Simulation summary

| Compound | Symmetry | Case | Functional | Remark | Result |
|---|---|---|---|---|---|
| Ba₃Sc₄O₉ (011̄2) | R3̄m | terminated by a half-occupied layer of BaO over O | DFT-r2SCAN | - | surface energy γ 0.9 J m⁻² |
| Sr₅TeSe₄ (310) | I4/m | terminated by Sr over Sr₃TeSe₄, from the bulk band edges | r2SCAN+rVV10 | - | IP 4.8 eV |
| Sr₂PtIn₂ (001) | C2/m | terminated by In over Sr | DFT-r2SCAN | - | surface energy γ 0.7 J m⁻² |
| Ge(SeO₃)₂ | Pa3̄ | substitutional N impurity at the O site, growth conditions most conducive to defect formation | r2SCAN with HSE06 band edges | - | defect formation energy with EF halfway between the VBM and CBM 4.24 eV |
| Sr₅Al₉ (011̄2) | R3̄m | terminated by Sr over Al and Sr | DFT-r2SCAN | - | Δz of surface Sr (positive away from the slab center) 0.02 Å |
| LiNb₆Cl₁₉ | Pmma | substitutional O impurity at the Cl site, Wyckoff position 4j (0.05, 0.5, 0.34) | r2SCAN+rVV10 with HSE06 band edges | - | no. of unpaired electrons for defect charge +1 0.00; no. of unpaired electrons for defect charge 0 1; no. of unpaired electrons for defect charge -1 0.00 |
| monoclinic HfO₂ | P2₁/c | substitutional Mg impurity at the Hf site | DFT-HSE06 | the host may rearrange around Mg_Hf(+2); shallow levels aren't counted | highest thermodynamically stable charge state 2 e |
| Na₂BeSiO₄ | P2₁/c | substitutional N impurity at the O site, 4e site at (0.44, 0.17, 0.93), most favorable growth conditions for the defect | r2SCAN with HSE06 band edges | further charges may be stable | defect formation energy with EF halfway between the VBM and CBM 1.98 eV |
| hexagonal Mn₃Sn | P6₃/mmc | dilute Fe solute | DFT-r2SCAN | it replaces Mn | dissolution energy at saturation 0.21 eV; relaxation volume ΔV_rel -4.2 Å³ per solute atom; impurity moment μ_imp 2.8 Bohr magnetons |
| Pb0.891Mg0.109S | Fm-3m | random alloy | DFT-HSE06 | - | computed Eg bowing factor 2.06 eV |
| InGa₇N₈ | Cm | substitutional C impurity at the N site, crystallographic site 2a located at 0.69, 0, 0.0 | DFT-HSE06 | further charges may be stable | ε(0/−) − Ev 0.73 eV; Ec − ε(0/−) 1.97 eV |
| C₁₆H₂₂N₂O₂₀P₄Zn₃ | P1̄ | - | r2SCAN+rVV10 | - | monolayer thickness t (top to bottom atomic plane) 8.69 Å; bulk interlayer spacing 7.18 Å; shortest distance between atoms in adjacent layers 1.57 Å |
| As₂Se₃ | C2/m | substitutional Ge impurity at the As site, 4i site, fractional coordinates 0.3, 0, 0.86, growth regime where this defect forms most readily | r2SCAN+rVV10 with HSE06 band edges | - | formation energy E_f of the defect with charge +1 for a Fermi level at the top of the valence band 0.15 eV; formation energy E_f of the defect with charge 0 for a Fermi level at the top of the valence band 0.57 eV; formation energy E_f of the defect with charge -1 for a Fermi level at the top of the valence band 1.06 eV |
| ScRuPdGa (111) | F4̄3m | terminated by Sc over Ru | DFT-r2SCAN | - | work function 2.7 eV |
| Sr₂CuMnO₃S (102) | P4/nmm | terminated by O over Mn (out of SrMnO), SrO (out of SrMnO) and Cu | DFT-r2SCAN | - | work function 3.4 eV |
| BaCaO₂ | Pnma | O interstitial | DFT-HSE06 | further charges may be stable | ε(0/2−) − Ev 2.10 eV; Ec − ε(0/2−) 2.17 eV |
| La₂Fe₂S₅ (100) | Cmc2₁ | terminated by La₂Fe₂S₅ over La₂Fe₂S₅, from the bulk band edges | DFT-r2SCAN | - | IP 4.2 eV |
| rhombohedral BaTiO₃ | - | substitutional K impurity at the Ba site, growth conditions most conducive to defect formation | r2SCAN with HSE06 band edges | further charges may be stable | formation energy E_f of the defect with charge -1 for a Fermi level at the top of the valence band 1.99 eV |
| Zn2HfO4 | C2/m | (201) surface, ending in half a plane of O over half a plane of Hf, half a plane of O and Zn | DFT-r2SCAN | - | Δz of surface O (positive away from the slab center) 0.04 Å |
| AgCuAl2Te4 | I-4 | Al on Cu's site | DD-RSH-CAM | further charges may be stable | ε(2+/0) − Ev 1.34 eV; Ec − ε(2+/0) 1.20 eV; ε(0/3−) − Ev 2.42 eV; Ec − ε(0/3−) 0.13 eV |
| SrAlF₅ | P2₁/c | substitutional Be impurity at the Al site, 4e site at (0.3, 0.21, 0.66), most favorable growth conditions for the defect | r2SCAN with HSE06 band edges | - | formation energy E_f of the defect with charge +2 for a Fermi level at the top of the valence band 2.00 eV; formation energy E_f of the defect with charge +1 for a Fermi level at the top of the valence band 1.41 eV; formation energy E_f of the defect with charge 0 for a Fermi level at the top of the valence band 2.62 eV; formation energy E_f of the defect with charge -1 for a Fermi level at the top of the valence band 4.47 eV |
| EuCu₄Al₈ (101) | I4/mmm | terminated by Al over Cu₂Al₂ | DFT-r2SCAN | - | work function 4.4 eV |
| Li5TlO4 | P42/nmc | Li vacancy, site 4d at 0.25 0.25 0.15 | r2SCAN with HSE06 band edges | further charges may be stable | no. of unpaired electrons for defect charge +2 1; no. of unpaired electrons for defect charge 0 1; no. of unpaired electrons for defect charge -1 0.00 |
| Sr₂YSbO₆ | P2₁/c | substitutional W impurity at the Sb site | r2SCAN with HSE06 band edges | further charges may be stable | zero-phonon line for hole capture in charge state 0 4.20 eV; reorganization energy for hole capture by the q = 0 defect 1.01 eV; average phonon energy for hole capture in charge state 0 85 meV; lower limit on the Huang–Rhys factor for hole capture by a center of charge 0 11.9; ΔEb (classical, nonradiative hole capture, q = 0) 2.52 eV; photoluminescence peak energy for radiative recombination of a valence-band hole with the defect in charge state 0 3.19 eV |